Calculated properties

BaAlSnH, (11-20) film, about 11 Å thick (on the ordered crystal's own axes) by GGA-PBEsol -> ionization energy 3.9 eV
HgBiAs (P3m1), (11-20) surface, 6.1 Å film by HSE06 hybrid DFT (remark: doubtful: this k-mesh is coarse for a metal) -> ionization energy 4.6 eV
Pb4SnSSe4 (C2/m), (100) surface, 12.3 Å film by rev-vdW-DF2 -> ionization energy 4.9 eV
Mo3S2Se4, freestanding sheet by GGA-PBEsol (remark: doubtful) -> ionization energy 5.3 eV